{"formula": "Sr2Au3Ge", "sg": "R-3m", "case": "+1.5% biaxial strain in the (0001) plane", "xc": "DFT-r2SCAN", "strain component in the direction normal to (0001) [%]": -1.311}